First-principles data

Sc4SiGe3O14 in P1 was studied in HSE (remark: doubtful: it includes the strain energy of another functional's geometry), where its energy of mixing from Sc2Si2O7 and Sc2Ge2O7 in the P21/c structure equals 3.817 meV/atom.